First-principles data

GGA-PBEsol gives HfWCN (P3m1) (uniaxial strain ε = +1% along [0001]) a density of states within about 0.2 eV of the Fermi energy of 0.382 states/eV per atom, a mean Fermi speed of 3.560 10⁵ m/s, an E_strained − E_unstrained of 2.413 meV/atom and a longitudinal stress in uniaxial tension (+) or compression (−) of 7.314 GPa.

r²SCAN predicts that YGe₃ (Cmcm) ((001)-plane biaxial strain: -2%) has a density of states within about 0.2 eV of the Fermi energy of 0.288 states/eV per atom, an E_strained − E_unstrained of 8.104 meV/atom and an average in-plane stress (σ_xx + σ_yy)/2 (tensile > 0) of -3.248 GPa.